Simulation summary

HSE06@PBE predicts that spinel CdAl2O4 in Fd-3m has a calculated band gap of 4.22 eV.
rev-vdW-DF2 gives a 2D sheet of In2TeSe in C2/m (1L) a calculated band gap of 1.32 eV.
TPSS predicts that TaNbN in P31m has a calculated band gap of 0.00 eV.
rSCAN gives In3P2Sb in Imm2 a calculated band gap of 0.28 eV.
WC predicts that LaYO3 in P21/m has a calculated band gap of 3.92 eV.
PBE0 gives Cd4TeSe3 in P-43m a calculated band gap of 1.91 eV.
HSE06 gives a (111)-oriented surface of diamond-cubic Ge in Fd-3m (13.3 Å film with H-terminated surfaces) a calculated band gap of 0.91 eV.
HSE06 predicts that a (11-20)-oriented surface of K2PtSi2 in P-3m1 (d_slab = 11.5 Å) (remark: doubtful: the cells may differ in a second way, such as a distortion that only some of them made, so their differences needn't come from the stated change) has a calculated band gap of 0.21 eV.
PBEsol gives the (11-20) surface of YAlN2 in P3m1 (3.5 Å film) a calculated band gap of 1.82 eV.
PBE0@PBE gives the (001) surface of MgGeO2 in Pnma (15.1 Å film) a calculated band gap of 2.98 eV.
HSE06 predicts that GeSi2 in C2/m has a calculated band gap of 1.12 eV.
LDA gives Sn3S2Se4 in Cm a calculated band gap of 0.43 eV.
LDA predicts that HfZr2TiO8 in Cmm2 has a calculated band gap of 2.43 eV.
HSE06 gives a (001) thin film of GeO2 (thickness ≈ 9 Å) a calculated band gap of 3.57 eV.
HSE06 predicts that B2NP in R3m has a calculated band gap of 1.00 eV.
rev-vdW-DF2 gives a 2D sheet of Hf2SSe2Te in Cm (2L) a calculated band gap of 0.00 eV.